{"compound": "HfYN2", "space_group": "#166", "method": "PET-OMat-S (machine-learned potential)", "Hill shear modulus [GPa]": 144.8, "aggregate Young's modulus Y (VRH) [GPa]": 350.5, "elastic modulus C11 [GPa]": 386.9, "elastic modulus C12 [GPa]": 103.3, "elastic modulus C13 [GPa]": 114.4, "elastic modulus C33 [GPa]": 377.8}
{"compound": "BiAg3S4", "space_group": "#121", "method": "HSE06 hybrid DFT", "lowest Γ-point phonon frequency excluding acoustic modes (imaginary reported as negative) [1/cm]": 28.47}
{"compound": "Ga2Ag3Ca", "space_group": "#65", "system": "-1% biaxial strain parallel to (001)", "method": "MS2", "average DOS within approximately ±0.2 eV of the Fermi level [states/eV per atom]": 0.327}
{"compound": "Al2La2SeS3", "space_group": "#6", "method": "r2SCAN meta-GGA", "maximum zone-centre vibrational frequency of the computational cell [1/cm]": 398.7}
{"compound": "BiCaKI6", "space_group": "#149", "system": "+1.6% equibiaxial strain in (0001), other strain components zero", "method": "DFT (PBEsol)", "E(ε) − E(0) [meV per atom]": 2.178, "mean in-plane normal stress in the tension-positive convention [GPa]": 0.466}
{"compound": "CuSiAsS", "space_group": "R3m", "method": "DFT (PBEsol)", "volume [Å³/atom]": 18.7}
{"compound": "CdRbSbBr3Cl3", "space_group": "#1", "system": "uniaxial strain ε = -1.6% along [100]", "method": "r²SCAN0+SOC", "theoretical minimum direct band gap [eV]": 4.558}
{"compound": "MgTa3C", "space_group": "Pm-3m", "method": "DFT-LDA", "formation energy [eV/atom]": 0.01}